Calculated properties

r2SCAN+rVV10 run on amorphous Ge34Ga20Te30Se16 (remark: a learned potential made the glass) finished: optical dielectric constant = 14.0, zero-frequency dielectric constant = 21.8
r2SCAN+rVV10 run on amorphous In2O3-SnO2 (48.5 mol% SnO2, balance In2O3) (remark: a learned potential made the glass) finished: optical dielectric constant = 4.44, zero-frequency dielectric constant = 15.7
r2SCAN+rVV10 run on amorphous Ta2O5-La2O3-HfO2 (molar ratio 42:26.1:31.9) (remark: a learned potential made the glass) finished: optical dielectric constant = 4.21, zero-frequency dielectric constant = 20.4
r2SCAN+rVV10 run on amorphous B0.49N0.21H0.3 (2.651 g/cm3) (remark: a learned potential made the glass; the glass is under strong stress) finished: optical dielectric constant = 7.69, zero-frequency dielectric constant = 12.1
r2SCAN+rVV10 run on amorphous Ta2O5-HfO2-ZrO2 (molar ratio 55:26.4:18.6) (remark: a learned potential made the glass) finished: optical dielectric constant = 4.36, zero-frequency dielectric constant = 20.3
r2SCAN+rVV10 run on amorphous SiO2-Al2O3-B2O3-P2O5 (molar ratio 76.5:12.3:7.4:3.7) (remark: a learned potential made the glass) finished: optical dielectric constant = 2.21, zero-frequency dielectric constant = 4.22
r2SCAN+rVV10 run on amorphous SiO2-Y2O3-ZrO2 (molar ratio 65.9:15.6:18.5) (remark: a learned potential made the glass) finished: optical dielectric constant = 2.99, zero-frequency dielectric constant = 9.57
r2SCAN+rVV10 run on amorphous In2O3-doped ZnO (19 mol% In2O3) (remark: a learned potential made the glass) finished: optical dielectric constant = 4.50, zero-frequency dielectric constant = 15.0
r2SCAN+rVV10 run on amorphous SiO2-Al2O3-Li2O (molar ratio 74.2:20.8:5) (remark: a learned potential made the glass; the cells have voids) finished: optical dielectric constant = 2.36, zero-frequency dielectric constant = 5.17
r2SCAN+rVV10 run on an amorphous solid of 70.0% TeO2, 20.0% WO3, 10.0% La2O3 by moles (remark: a learned potential made the glass) finished: optical dielectric constant = 4.30, zero-frequency dielectric constant = 23.5
r2SCAN+rVV10 run on amorphous HfO2-SiO2-Al2O3 (molar ratio 49.2:39.1:11.7) (remark: a learned potential made the glass) finished: optical dielectric constant = 3.17, zero-frequency dielectric constant = 10.4
r2SCAN+rVV10 run on amorphous SiO2-doped SnO2 (22 mol% SiO2) (remark: a learned potential made the glass) finished: optical dielectric constant = 3.73, zero-frequency dielectric constant = 11.9
r2SCAN+rVV10 run on amorphous O66.67Si16.67Zr16.67 (remark: a learned potential made the glass) finished: optical dielectric constant = 3.31, zero-frequency dielectric constant = 11.7
r2SCAN+rVV10 run on amorphous Si0.68Ca0.32O0.55N0.76 (remark: a learned potential made the glass) finished: optical dielectric constant = 3.49, zero-frequency dielectric constant = 10.4
r2SCAN+rVV10 run on amorphous Si58Mg34Ca8 oxynitride with 24% N (remark: a learned potential made the glass) finished: optical dielectric constant = 2.85, zero-frequency dielectric constant = 8.10
r2SCAN+rVV10 run on amorphous Al2O3-La2O3 (molar ratio 60:40) (remark: a learned potential made the glass) finished: optical dielectric constant = 3.43, zero-frequency dielectric constant = 14.7
r2SCAN+rVV10 run on amorphous Ge27Sb25S24Se24 (remark: a learned potential made the glass) finished: optical dielectric constant = 11.1, zero-frequency dielectric constant = 21.0
r2SCAN+rVV10 run on amorphous HfO2-Lu2O3-La2O3-SiO2 (molar ratio 63.3:19:7.6:10.1) (remark: a learned potential made the glass) finished: optical dielectric constant = 4.04, zero-frequency dielectric constant = 17.7
r2SCAN+rVV10 run on amorphous SnO2-ZnO-WO3 (molar ratio 58:27:15) (remark: a learned potential made the glass) finished: optical dielectric constant = 4.23, zero-frequency dielectric constant = 15.4
r2SCAN+rVV10 run on amorphous Al2O3-ZrO2 (molar ratio 41.8:58.2) (remark: a learned potential made the glass) finished: optical dielectric constant = 3.72, zero-frequency dielectric constant = 16.1
r2SCAN+rVV10 run on amorphous SnO2-Ga2O3-In2O3-ZnO (molar ratio 53.8:18.6:9.6:17.9) (remark: a learned potential made the glass) finished: optical dielectric constant = 4.13, zero-frequency dielectric constant = 14.6
r2SCAN+rVV10 run on amorphous ZrO2-SiO2-TiO2-HfO2 (molar ratio 33:31:19:17) (remark: a learned potential made the glass) finished: optical dielectric constant = 3.86, zero-frequency dielectric constant = 14.8
r2SCAN+rVV10 run on amorphous Sb30Te38Se32 (remark: a learned potential made the glass) finished: optical dielectric constant = 15.3, zero-frequency dielectric constant = 44.9
r2SCAN+rVV10 run on amorphous Ta71Ge5Te24 oxide (remark: a learned potential made the glass) finished: optical dielectric constant = 4.29, zero-frequency dielectric constant = 20.8